First-principles data

formula	case	theory	remark	result
Si(001)-(2×1) with all other surface sites capped by Br	reaction Si2H6(g) → SiH3* + SiH3* (dissociative adsorption) at the two atoms of one dimer (bare Si and bare Si), 2.36 nm² cell	HSE06-D3(BJ)//r²SCAN+rVV10 with a CCSD(T) cluster correction	not checked against measurements	ΔE<sub>ads</sub> before reaction (negative if bound) -0.64 eV; reaction energy relative to the separated reactants -2.66 eV
amorphous SiO<sub>2</sub> surface with 4.1 OH nm⁻²	etch step (*O)3Si(OH) + HF(g) → (*O)2SiF(OH) + *OH (HF breaking the Si-O back bond), at a site where one Si atom starts bonded to O at 1.59, O at 1.61, O at 1.64, O at 1.65 Å, 1.45 nm² cell	HSE06-D3(BJ)//r²SCAN+rVV10	not checked against measurements; one patch of a glass that a learned potential made; one site of one small amorphous model; the surface is metastable, as it has a lower form	adsorption energy of the reactant in the initial state, negative when bound -0.69 eV; reaction energy from the separated reactants to the product -0.05 eV; minimum ΔE<sub>rxn</sub> over the sites sampled (separated reactants → product) -1.36 eV
hydroxylated monoclinic HfO<sub>2</sub>(-111) with 2.3 terminal and 2.3 bridging OH/nm²	reaction O-H* + Si(nPr)(OMe)3 → O-Si(nPr)(OMe)2* + MeOH (first ligand exchange), 1.31 nm² cell	ωB97M-V//r²SCAN+rVV10	not checked against measurements	ΔE<sub>ads</sub> before reaction (negative if bound) -2.34 eV; net reaction energy including product desorption, from separated reactants to separated products -1.79 eV; ΔE<sub>rxn</sub> from the separated reactants to the separated products, at the most favourable site found -2.08 eV; reaction energy from separated reactants to adsorbed products, before desorption -3.01 eV; energy cost of desorbing the gaseous product from the surface 1.22 eV
Pt(111) clean surface	reaction RuO4 → RuO3* + O* (dissociative adsorption), 1.07 nm² cell	RPBE//r²SCAN+rVV10	not checked against measurements; a structure isn't fully relaxed; its electronic state is in doubt	ΔE<sub>ads</sub> before reaction (negative if bound) -0.49 eV
Mo(110) clean surface	reaction aniline → NHPh* + H* (dissociative adsorption), 1.12 nm² cell	rev-vdW-DF2//r²SCAN+rVV10	not checked against measurements	ΔE<sub>ads</sub> before reaction (negative if bound) -3.16 eV; reaction energy relative to the separated reactants -3.14 eV; best-site reaction energy, separated reactants to product (best of the sites found) -3.67 eV
β-Si<sub>3</sub>N<sub>4</sub>(0001) surface with 6.0 NH<sub>2</sub>/nm² and 6.0 NH/nm²	reaction N-SiH2I* + N → N-SiHI* + NH (hydrogen abstraction by a radical; following N-H* + SiH2I2 → N-SiH2I* + HI; the grafted Si is bonded to one NH of the surface), 1.50 nm² cell	HSE06-D3(BJ)//r²SCAN+rVV10	not checked against measurements; no other adsorption site was searched	pre-reaction adsorption energy (negative = energetically favorable) -0.08 eV
Ge(001)-(2×1) with all other surface sites capped by Cl	reaction GeH4(g) → GeH3* + H* (dissociative adsorption) at the two atoms of one dimer (bare Ge and bare Ge), 2.56 nm² cell	HSE06-D3(BJ)//r²SCAN+rVV10	not checked against measurements	ΔE<sub>ads</sub> before reaction (negative if bound) -0.73 eV; best-site reaction energy, separated reactants to product (best of the sites found) -1.99 eV
Si<sub>0.5</sub>Ge<sub>0.5</sub>(100)-(2×1), with one H on each dimer atom	etch step (*Si)GeF3 + HF(g) → *SiH + GeF4(g) (HF breaking the last Ge-Si back bond; once the site has reacted with 2 HF), at a site where one Ge atom starts bonded to F at 1.72, F at 1.74, F at 1.74, Si at 2.39 Å, 1.22 nm² cell	RPBE//r²SCAN+rVV10	not checked against measurements; one random arrangement of the alloy	adsorption energy of the reactant in the initial state, negative when bound -0.09 eV; reaction energy ΔE = E(separated products) − E(separated reactants) -0.22 eV; reaction energy from the separated reactants to the adsorbed products, before desorption 0.05 eV; desorption energy of the gaseous reaction product -0.26 eV
OH-covered wurtzite ZnO(0001) with 5.6 bridging OH groups per nm²	reaction O-H* + SiH3(NiPr2) → O-SiH3* + HNiPr2 (first ligand exchange), 1.08 nm² cell	r²SCAN+rVV10	not checked against measurements; other bonds change too; the polar slab has an unscreened field	ΔE<sub>ads</sub> before reaction (negative if bound) -1.44 eV
clean β-Mo<sub>2</sub>N(001)	etch step HBr(g) → Br (on 2 Mo) + H (on 1 N) (HBr splitting its H-Br bond, starting over Mo and N), 1.44 nm² cell	rev-vdW-DF2//r²SCAN+rVV10	not checked against measurements; its electronic state is in doubt; r2SCAN+rVV10's magnetism here may be an artefact; the surface is metastable, as it has a lower form	adsorption energy of the reactant in the initial state, negative when bound -0.43 eV; reaction energy from the separated reactants to the product -1.77 eV
fivefold site on the (01-12) surface of GaF<sub>3</sub>	ligand transfer F* + SiCl4 → Cl* + SiFCl3, which hands Cl to a top Ga atom (originally bonded to 5 F), 2.01 nm² cell	ωB97M-V//r²SCAN+rVV10	not checked against measurements	adsorption energy of the reactant in the initial state, negative when bound -0.69 eV; reaction energy ΔE = E(separated products) − E(separated reactants) -0.60 eV; reaction energy from the separated reactants to the adsorbed products, before desorption -1.12 eV; desorption energy of the gaseous reaction product 0.52 eV
α-Al<sub>2</sub>O<sub>3</sub>(0001), hydroxylated, 15.3 bridging OH groups/nm²	reaction O-SiMe3* + AlMe3 → O-AlMe2* + SiMe4 (inhibitor's displacement; following O-H* + SiMe3(NMe2) → O-SiMe3* + HNMe2; the grafted Si is bonded to one O of the surface), 1.37 nm² cell	r²SCAN+rVV10	not checked against measurements	ΔE<sub>ads</sub> before reaction (negative if bound) -0.67 eV; ΔE<sub>rxn</sub> from the separated reactants to the separated products, at the most favourable site found -1.39 eV
Cu(111) clean surface	reaction SiH4 → SiH3* + H* (dissociative adsorption), 0.88 nm² cell	RPBE//r²SCAN+rVV10	not checked against measurements	ΔE<sub>ads</sub> before reaction (negative if bound) 0.44 eV; reaction energy relative to the separated reactants -0.04 eV
4H-SiC(000-1), with one H on each top C atom	etch step (*Si)3CH + HCl(g) → (*Si)2CH2 + *SiCl (HCl breaking the C-Si back bond), 0.98 nm² cell	rev-vdW-DF2//r²SCAN+rVV10	not checked against measurements; on the hexagonally stacked one of this polytype's two terraces	energy of adsorption before reaction (negative = favourable) -0.15 eV
anatase TiO<sub>2</sub>(001) surface hydroxylated with 4.7 singly coordinated (terminal) OH per nm²	reaction O-H* + Ti(OiPr)4 → O-Ti(OiPr)3* + iPrOH (first ligand exchange), 1.28 nm² cell	r²SCAN+rVV10	not checked against measurements	ΔE<sub>ads</sub> before reaction (negative if bound) -1.58 eV; net reaction energy including product desorption, from separated reactants to separated products -0.55 eV; ΔE<sub>rxn</sub> from the separated reactants to the separated products, at the most favourable site found -1.26 eV; reaction energy from separated reactants to adsorbed products, before desorption -1.48 eV; energy cost of desorbing the gaseous product from the surface 0.92 eV
ZnF<sub>2</sub>(110)	ligand transfer F* + AlCl(CH3)2 → Cl* + AlF(CH3)2, which hands Cl to a top Zn atom (originally bonded to 5 F), 1.65 nm² cell	HSE06-D3(BJ)//r²SCAN+rVV10	not checked against measurements	adsorption energy of the reactant in the initial state, negative when bound -1.97 eV; reaction energy from the separated reactants to the adsorbed products, before desorption -1.59 eV; E<sub>rxn</sub> for the most stable form of the surface found, isolated reactants to isolated products -0.45 eV
hydroxylated β-Ga2O3(010), with 5.8 terminal OH and 5.8 bridging OH per nm²	reaction O-GaMe2* + H2O → O-GaMe(OH)* + CH4 (co-reactant's ligand exchange; following O-H* + GaMe3 → O-GaMe2* + CH4; the grafted Ga is bonded to one O and one OH of the surface), 1.37 nm² cell	r²SCAN+rVV10	not checked against measurements	ΔE<sub>ads</sub> before reaction (negative if bound) -0.97 eV; net reaction energy including product desorption, from separated reactants to separated products -1.08 eV; ΔE<sub>rxn</sub> from the separated reactants to the separated products, at the most favourable site found -1.77 eV; reaction energy from separated reactants to adsorbed products, before desorption -1.22 eV; energy cost of desorbing the gaseous product from the surface 0.14 eV